Computed values

With harmonic transition-state theory on optB88-vdW//rev-vdW-DF2, we obtain for the reaction CCHCHCHC* → CHCHCHC* + C* on Ru(0001) precovered with 9.8 O per nm² (1.02 nm² cell) (remark: the same calculation in rev-vdW-DF2 missed its lab check on clean surfaces' barriers; the barrier may be too low, as DFT didn't follow the whole path) a log10 of the forward rate constant in s⁻¹ at 200 °C of -16.6, a log10 of the forward rate constant in s⁻¹ at 300 °C of -11.5, a log10 of the forward rate constant in s⁻¹ at 400 °C of -7.9 and a log10 of the reverse rate coefficient in s⁻¹ per surface site at 300 °C, for unit coverages of the reacting species of 3.8.